Calculated properties

At the HSE06 hybrid DFT level, tungsten at the gallium position (WGa) in β-gallium(III) oxide (space group C2/m) (charge +2, spin 1/2, on the Ga site with 6 O at a mean 2.00 Å, about Cs symmetry, nucleus: Ga with 4 O at 1.82 to 1.89 Å, 3.38 Å from the atom with the most spin, mean of 2 alike) (remark: the isotropic part lacks core polarization) shows a ⁶⁹Ga principal hyperfine coupling constant (smallest in magnitude) of 73.7 MHz, a ⁶⁹Ga A-tensor eigenvalue of intermediate magnitude of 74.1 MHz and a ⁶⁹Ga principal hyperfine coupling constant (largest in magnitude) of 84.5 MHz. At the HSE06 hybrid DFT level, the vacancy–fluorine complex (V_Ga–F_i) in hexagonal gallium(III) nitride (charge -1, spin 1/2, about C1 symmetry, nucleus: Ga with 4 N at 1.93 to 1.95 Å, 1.93 Å from the atom with the most spin) (remark: the isotropic part lacks core polarization) shows a ⁶⁹Ga principal hyperfine coupling constant (smallest in magnitude) of -89.7 MHz, a ⁶⁹Ga A-tensor eigenvalue of intermediate magnitude of -97.4 MHz and a ⁶⁹Ga principal hyperfine coupling constant (largest in magnitude) of -102 MHz. According to HSE06 hybrid DFT, antisite arsenic on the gallium sublattice (AsGa) in zincblende gallium(III) arsenide (space group F-43m) (charge +1, spin 1/2, about Td symmetry, nucleus: Ga with 4 As at 2.45 to 2.46 Å, 4.63 Å from the atom with the most spin, mean of 12 alike) (remark: the isotropic part lacks core polarization) has a ⁶⁹Ga principal hyperfine coupling constant (smallest in magnitude) of -1.35 MHz, a ⁶⁹Ga A-tensor eigenvalue of intermediate magnitude of -1.51 MHz and a ⁶⁹Ga principal hyperfine coupling constant (largest in magnitude) of -1.73 MHz. According to HSE06 hybrid DFT, the tungsten–vacancy complex (WIn–VIn) in InGaZnO4 (IGZO) (space group P2/m) (Ga and Zn ordered in rows, charge +2, spin 1, on the In site with 6 O at a mean 2.19 Å and the In site with 6 O at a mean 2.19 Å, about C2 symmetry, nucleus: Ga with 5 O at 1.87 to 2.21 Å, 3.83 Å from the atom with the most spin, mean of 2 alike) (remark: the isotropic part lacks core polarization) has a ⁶⁹Ga principal hyperfine coupling constant (smallest in magnitude) of -2.87 MHz, a ⁶⁹Ga A-tensor eigenvalue of intermediate magnitude of -3.31 MHz and a ⁶⁹Ga principal hyperfine coupling constant (largest in magnitude) of -3.56 MHz.